crystal	symmetry	case	method	remark	A_dip(⁴⁷Ti) (A∥ = A_iso + 2A_dip) [MHz]
w-AlN	-	hafnium-titanium pair (HfAl–TiAl), charge -1, spin 3/2, about C1 symmetry, nucleus: Ti with 4 N at 2.07 to 2.18 Å, part of the defect and with the most spin	DD-PBE0 on HSE06 geometries	transition-metal guests' couplings missed their lab check; the ground state is unsure; the orbital term is left out, and may be large	-3.78
rutile TiO2	P42/mnm	Al on Ti's site next to F on O's site, charge -1, spin 1/2, about C1 symmetry, nucleus: Ti with 6 O at 1.98 to 2.04 Å, with the most spin	PBEsol on HSE06 geometries	hardly checked against measurements for such a metal; the orbital term is left out, and may be large	6.43